DFT results

[HSE06 on r2SCAN geometries] amorphous ternary oxide containing indium and zinc in a mole ratio of 1 to 1, In atom (with a share of the trapped electrons; neighbours O at 2.10, 2.20, 2.27 and 2.43 Å; nearest metal Zn at 2.65 Å; 2.84 Å from the defect) at interstitial H (charge -1; as a hydroxyl; nearest metals Zn at 2.3 Å, In at 2.5 Å, In at 2.6 Å, In at 2.8 Å and In at 2.8 Å) (remark: such values missed their lab check, which had only other elements; a learned potential made the glass; metals trap two of the electrons, and in HSE06 such forms are almost never as stable as charge +1; includes a lasting rearrangement of the glass): ¹¹⁵In nuclear quadrupole coupling constant (C_Q) = -381 MHz, asymmetry ηQ of the quadrupole coupling tensor = 0.40
[ωB97M-V//r2SCAN+rVV10] H-covered Ge(001)-2×1, with its top layer of Si, reaction H* + H* → H2(g) (recombinative desorption; both atoms leave one Si atom) with both atoms from the first of two neighbouring top atoms that aren't dimerised (SiH-H and SiH-H), cell cross-section 2.56 nm² parallel to the surface (remark: not checked against measurements): overall reaction energy, products separated = 1.94 eV, reaction energy, final state = products on the surface before desorption = 1.85 eV, product desorption energy = 0.09 eV
[LAK on r2SCAN geometries] amorphous ternary oxide containing indium and zinc in a mole ratio of 5 to 1, O atom (bonded to 4 In and 1 Zn at 2.04 to 2.53 Å), pristine, quenched model 1 (remark: such values missed their lab check; a learned potential made the glass): NQCC C_Q for ¹⁷O = 1.40 MHz
[PBE0-D3(BJ)//ωB97X-D3(BJ)] gas-phase reaction MoCl5 + Si(OCH3)(OSiH3)3 → Mo(CH3O)Cl4 + SiCl(OSiH3)3, second reactant: a molecular model of a methoxy group; surface modeled: silica (remark: not checked against measurements): enthalpic barrier at 298 K from infinitely separated reactants along the doublet reaction path = 27.2 kJ/mol
[ωB97M(2)//PBE0-D3(BJ)] the gas-phase reaction GeBr4 + NH3 → GeBr3(NH2) + HBr (remark: not checked against measurements): molar enthalpy of reaction, Δ_rH_m, at 298 K = 48.8 kJ/mol
[HSE06 hybrid DFT] wurtzite AlN, zirconium–hydrogen defect pair (Zr_{Al}–H_{i}), ground-state configuration in each charge state (remark: the pair may not be bound; not checked against measurements): ε(+2/0) − E_VBM at ΔV/V = -1.5% (hydrostatic) = 2.416 eV, ε(+2/0) − E_VBM at ΔV/V = +1.5% (hydrostatic) = 2.400 eV, (+2/0) charge transition level above the VBM at -2% biaxial strain in the (001) plane = 2.560 eV, (+2/0) charge transition level above the VBM at +2% biaxial strain in the (001) plane = 2.247 eV, (+2/0) charge transition level above the VBM at -1% strain under uniaxial stress along [100], most favorable defect orientation = 2.429 eV, (+2/0) charge transition level above the VBM at +1% strain under uniaxial stress along [100], most favorable defect orientation = 2.373 eV
[scalar-relativistic ωB97M-V] an isolated pair of neutral Ti and Rb atoms, lowest electronic state found, relative to the separate atoms (remark: not checked against measurements): pair potential V(r) at r = 0.25 Å = 8670.2 eV, pair potential V(r) at r = 0.3 Å = 5694.8 eV, pair potential V(r) at r = 0.35 Å = 3963.4 eV, pair potential V(r) at r = 0.4 Å = 2719.8 eV, pair potential V(r) at r = 0.45 Å = 1919.8 eV, pair potential V(r) at r = 0.5 Å = 1401.8 eV
[RPBE//rev-vdW-DF2] CH2C(ads) → CHC(ads) + H(ads) on Ti5Si3(0001) with mixed Si/Ti termination (remark: its magnetic state may differ from rev-vdW-DF2's; the program warned about an electronic state): activation energy from the adsorbed reactant = 0.35 eV
[LDA + Kubo-Greenwood on PBEsol geometries] cubic TiN (Fm-3m), randomly distributed Ti vacancies, 6% of Ti sites, equivalent to 2.9 per 100 total lattice sites, no thermal vibrations, isotropic average (remark: not checked against measurements): ρ0 = 23.9 μΩ-cm, residual electrical resistivity normalized by defect concentration = 8.3 μΩ cm per % of sites
[r2SCAN+rVV10] a free-standing (001) film of 6 cation layers cut from tetragonal (P42/nmc) HfO2, indexed on a 3.6 × 3.6 × 5.2 Å cell, with 1 NH3 taken up on each face per 25 Å² cell (remark: not checked against measurements; the film left that phase as it relaxed, and what it became depends on the search; sensitive to the arrangement of H): unsigned vacuum potential jump ΔV_vac between opposite faces = 0.01 eV
[HSE06 on r2SCAN+rVV10 geometries] cation-anion co-doped bulk GaN in the graphite-like hexagonal phase (sheets held planar, Mg replacing 2.08% of cations and O replacing 2.08% of anions), 0 GPa, Ga47MgN47O quasirandom supercell, single configuration (remark: not checked against measurements): ΔEv relative to wurtzite (anion alignment) = 0.50 eV, conduction band edge position relative to the wurtzite conduction band edge, aligned at the anions = 0.01 eV
[r2SCAN meta-GGA] 3C-SiC (F-43m), Mn on Si's site, in its lowest form at each charge (remark: not checked against measurements): lowest eigenvalue of the elastic dipole tensor in charge state 0 (positive for lattice expansion) = 1.4 eV, middle principal value of the elastic dipole tensor Pij at q = 0 (positive = expands the crystal) = 1.4 eV, largest eigenvalue of the defect force-dipole tensor at charge 0 (positive when the defect expands the lattice) = 8.1 eV
[RPBE] 4-atom Ag cluster on the Co(0001) surface, lowest-energy 3D or upright configuration: minimum Ag–Ag distance within the cluster = 2.83 Å, closest contact with a surface Co atom = 2.64 Å, cluster net charge from Bader analysis = -0.04 e, ms of the cluster (Hirshfeld, net) = 0.1 μB, E_adh, frozen free-cluster reference (positive = bound) = 4.77 eV
[RPBE//rev-vdW-DF2] the reaction H2* → 2 H* on Ir(111) precovered with 3.1 acac per nm², 1.61 nm² cell, acac: acetylacetonate (remark: an adsorbed state may be short-lived; only a state on top of the layer, and a chemisorbed one may have been missed; it may split as it lands; the layer has a lower arrangement that the search missed; the search may have missed a lower arrangement of the layer; no saddle, as the path falls straight to the products): forward barrier on the proposed reaction coordinate, measured from the adsorbed reactant = 0.19 eV
[r2SCAN with semicore states] amorphous In-Ga-Zn oxide (In:Ga:Zn = 1:1:4), O atom (bonded to 3 Zn at 1.87 to 1.96 Å), defect-free, quenched sample 2 (remark: such values missed their lab check; a learned potential made the glass): NQCC C_Q for ¹⁷O = 3.21 MHz
[RPBE on rescaled r2SCAN geometries] cubic Rh (Fm-3m), one nitrogen atom captured by a single vacancy, N coordinated by 5 Rh, vacancy formation energy included, N from NH3 releasing H2 (remark: not checked against measurements): dissolution energy neglecting zero-point vibrations = 3.66 eV, energy of dissolution (r2SCAN ZPVE included) = 3.25 eV
[LAK ΔSCF on r2SCAN geometries] amorphous ternary oxide containing gallium and zinc in a mole ratio of 1 to 1, Ga atom (with a share of the trapped electrons; neighbours O at 1.82, 1.89 and 1.90 Å; nearest metal Zn at 2.41 Å; 2.09 Å from the defect) at an O vacancy holding one H (charge -1; as H on metal; the missing O was bonded to 2 Ga and 2 Zn; nearest metals Zn at 1.9 Å, Ga at 2.1 Å, Ga at 2.1 Å, Zn at 2.2 Å and Zn at 3.2 Å) (remark: not checked against measurements; a learned potential made the glass; metals trap two of the electrons, and in HSE06 such forms are almost never as stable as charge +1; without the cell's charged background, about 0.2 eV higher per unit of positive charge): Ga 2p BE shift vs. mean Ga BE of the defect-free film = -1.18 eV
[transition-state theory on r2SCAN+rVV10] non-crystalline SiO2 with 4.1 surface OH groups per square nanometer, reaction O-H* + HfCp2Me2 → O-Hf(C5H5)2Me* + CH4 (HfCp2Me2 = bis(cyclopentadienyl)dimethylhafnium) at a full inhibitor layer of butylphosphonic acid (bound by BuPO3H2 + OH* → PC4H10O3* + H2O; 3.4 per nm²), 1.45 nm² supercell, gas pressure 10 Pa (remark: not checked against measurements; from a constrained structure, not a true saddle; one patch of a glass that a learned potential made; the slab has a lower form; with estimated vibrations): log10 of the forward prefactor in s⁻¹ at 250 °C, with the adsorbed state as the initial state = 12.1, log10 of the rate constant from the adsorbed state in s⁻¹ at 250 °C = -20.5
[r2SCAN+rVV10//rev-vdW-DF2] elementary step CCHCHCH(C)O* + * → CCHCHCHO* + C* on Ru(10-11) (remark: not checked against measurements): energy of reaction with all species adsorbed separately = -1.40 eV
[r2SCAN meta-GGA] diamond cubic Si (Fd-3m), interstitial H next to interstitial O, charge -1, Cs symmetry, atom: the defect's O, with 2 Si as neighbours: largest eigenvalue of the on-site force-constant matrix (all other atoms held fixed) = 54.2 eV/Å², intermediate principal value of the onsite force-constant tensor Φii (all other atoms clamped) = 1.13 eV/Å², lowest eigenvalue of the single-atom Hessian (all other atoms frozen) = 1.06 eV/Å²
[r2SCAN meta-GGA] cubic Cu (Fm-3m), Al_Cu + O_i defect complex, separated by 4.05 Å, 1 host atom adjacent to both, 6 Cu around O, 108-site supercell (remark: not checked against measurements): Eb (positive if bound) = 0.024 eV
[B2GP-PLYP-D3(BJ)//ωB97X-D3(BJ)] the gas-phase dissociative ionization e⁻ + VCl3(SMe) → VCl3 + SMe⁺ + 2 e⁻ (remark: not checked against measurements): Eth (thermochemical, 0 K) = 11.84 eV
[r2SCAN meta-GGA] tetragonal MoSi2 (I4/mmm), C11b structure, uniaxial compression along [100], all other stress components relaxed (remark: past the first instability in r2SCAN): [010] lateral strain at a longitudinal compressive strain of 12% = 3.9 %, [010] lateral strain at a longitudinal compressive strain of 14% = 5.1 %, [010] lateral strain at a longitudinal compressive strain of 15.1% = 6.0 %, [010] lateral strain at a longitudinal compressive strain of 16% = 6.9 %, [010] lateral strain at a longitudinal compressive strain of 16.2% = 15.3 %, [010] lateral strain at a longitudinal compressive strain of 16.5% = 16.8 %
[LAK with a full core hole on r2SCAN geometries] amorphous phase of In-Ga-Zn-O with 3:1:1 cation stoichiometry, random O atom, defect-free (remark: such values missed their lab check; a learned potential made the glass): arithmetic mean of the oxygen K-edge onsets of the 5 sites whose bonding environment is 3 In (defined at 0.25 Mb, 1 eV spectral broadening, energy axis calibrated with the measured ZnO peak) = 531.05 eV, O K-edge XANES onset at 0.25 Mb (mean of the 7 sites with 3 In and 1 Ga nearest neighbours, broadened by 1 eV, energy scale aligned to the measured ZnO peak) = 531.93 eV, arithmetic mean of the oxygen K-edge onsets of the 4 sites whose bonding environment is 4 In (defined at 0.25 Mb, 1 eV spectral broadening, energy axis calibrated with the measured ZnO peak) = 531.63 eV, E_centroid (O K-edge XAS, 528–548 eV, 1 eV broadening, calibrated to expt. ZnO peak, avg. of 32 sites) = 538.37 eV, normalized first moment of the O K-edge XAS over 528–548 eV (1 eV broadening, energy axis aligned to the experimental ZnO peak, lowest of 32 sites) = 537.88 eV, spectral centre of mass of the O K-edge absorption (528 to 548 eV, 1 eV smearing, calibrated using the measured peak of ZnO, maximum among 32 sites) = 538.83 eV